Simulation summary

## LuHSe [P-6m2]
HSE results
theoretical min. direct gap: 2.69 eV

## Mg4Rh3PtGa [Amm2]
r²SCAN results
E_form: -0.66 eV per atom

## B2 KCl [Pm-3m]
r2SCAN+rVV10 results
theoretical VBM–CBM gap: 5.87 eV
measured: KCl (Fm-3m): band gap 8.2 eV

## SnScBaS [Cmcm]
r²SCAN results
D_calc: 4.96 g/cc
energy relative to competing phases: 112 meV/atom
cohesive energy: 4.54 eV per atom
density of states at the Fermi level: 0.42 per eV per atom

## PaCaGe₃ [Immm], (001) facet
r²SCAN results
specific surface energy: 0.49 J m⁻²

## Ni₂Mg₅Si₄ [C2/m]
r²SCAN results
D_calc: 3.24 g/cc
energy relative to competing phases: 112 meV/atom
cohesive energy: 3.53 eV per atom
density of states at the Fermi level: 0.43 per eV per atom

## Al₁₁AcGeO₁₇N₂ [Cmc2₁]
GGA-PBEsol results
theoretical VBM–CBM gap: 3.98 eV

## CdHf₂ [I4/mmm], (103) facet
r2SCAN+rVV10 results
specific surface energy: 1.88 J m⁻²

## ordered W₀.₂₅Mo₁.₇₅N₃ [C2]
r²SCAN results
D_calc: 8.53 g/cc
cohesive energy: 5.73 eV per atom
density of states at the Fermi level: 0.05 per eV per atom

## ordered BeTe₀.₅Se₀.₅ [P-4m2]
vdW-DF-cx results
E_form: -0.56 eV per atom

## B2 cobalt aluminide, (210) facet, non-spin-polarized
GGA-PBE results
specific surface energy: 2.52 J m⁻²

## Pt5Si [I4/mcm], (103) surface
r²SCAN results
WF: 5.49 eV